First-principles data

chalcopyrite InAgS₂ in #122, (110) surface plane, 4.1 Å film
functional: DFT (PBEsol)
ionisation energy: 6.1 eV

hafnium titanium niobium nitride Hf₂TiNb₃N₆ in #156, neutral N vacancy (site 5 of 6), 48-atom cell, from the pure elements
functional: SevenNet-l3i5 (machine-learned potential)
formation enthalpy: 2.9 eV

aluminum selenide Al₂Se₃ in #9, substitutional Sb on the Se site (site 1 of 3), 16.7% Sb
functional: DFT (PBEsol)
lattice parameter a: 11.94 Å
lattice parameter b: 6.803 Å
length of lattice vector c: 7.083 Å
mean dopant-site bond length (CN = 2): 2.591 Å
relative change in volume per atom: 2.055 %

GaAl₂ intermetallic in #15, (001) surface plane, 11.5 Å film
functional: DFT (PBEsol)
WF: 4.2 eV

tetragonal ZrO₂, (100) surface plane, 5.3 Å film
functional: DFT (LDA)
mean nearest-neighbor separation: 2.044 Å
height difference between the highest and lowest nuclei in the film: 3.697 Å
smallest interatomic separation: 2.013 Å

NbTa₂CN₂ in #38, (010) surface plane, 13.8 Å film
functional: DFT (PBEsol)
computed bandgap energy: 0.0 eV

Janus SnSSe in #156, two-dimensional crystal, 2 layers
functional: r2SCAN+rVV10
remark: doubtful
electron affinity χ: 5.1 eV

scandium indium nitride Sc₂InN₃ in #164, (101̄0) surface plane, 11.1 Å film
functional: hybrid DFT (HSE06)
ionisation energy: 4.0 eV

Ga₄PAs₂Sb in #8
functional: DFT (PBE)
smallest interatomic separation: 2.391 Å

barium strontium ruthenium oxide BaSrRu₂O₆ in #44, neutral O vacancy (site 1 of 3), 30-atom cell, from the pure elements
functional: DFT (PBE)
formation enthalpy: 3.3 eV

CoAuAl₃ intermetallic in #156
functional: PET-OMat-S (machine-learned potential)
remark: without LO-TO splitting
maximum zone-center phonon frequency (no LO-TO splitting): 352 1/cm

Sb₂Se₂Te in #160, two-dimensional crystal, 3 layers
functional: DFT (LDA)
remark: doubtful
electron affinity χ: 4.6 eV

gallium hydride GaH₃ in #227
functional: DFT (r2SCAN)
V/N: 12 A^3/atom

hafnium nitride Hf₄N₃ in #160, substitutional Zr on the Hf site (site 2 of 4), 6.25% Zr
functional: DFT (PBE)
remark: doubtful
density of states N(E) averaged over approximately EF ± 0.4 eV: 0.424 states/eV per atom

zinc tin oxide ZnSnO₃ in #12, substitutional Bi on the Sn site, 1 in 6
functional: DFT (LDA)
computed largest gap near EF: 0.754 eV
computed HOMO-LUMO gap: 0.000 eV
expt.: ZnSnO3 (phase not stated): band gap = 3.5 eV (1e+20 carriers per cm³)

ordered Ga₀.₅In₀.₅Sb in #156, neutral In-on-Ga antisite defect, 36-atom cell, from the pure elements
functional: DFT (LDA)
formation enthalpy: 0.0 eV